At the HSE06 level, interstitial H near the interface of SiO2 on relaxed Si0.25Ge0.75(001) (8.6 Å into the Si0.25Ge0.75 from interface 1, bonded to 1 Ge + 1 Si at charge +1, bonded to 1 Si at charge -1) (remark: one site in one model; a metastable level; this method missed its lab check) shows a vertical trap level above E<sub>V</sub> of Si<sub>0.25</sub>Ge<sub>0.75</sub>, charge state +1 → 0 of 0.69 eV, an E(q = 0, geometry of q = +1) − E(q = 0, relaxed geometry) of 0.08 eV, a vertical trap level above E<sub>V</sub> of Si<sub>0.25</sub>Ge<sub>0.75</sub>, charge state 0 → +1 of 0.53 eV, an E(q = +1, geometry of q = 0) − E(q = +1, relaxed geometry) of 0.08 eV and a mass-weighted distortion ΔQ (+1/0) of 1.7 amu^½ Å.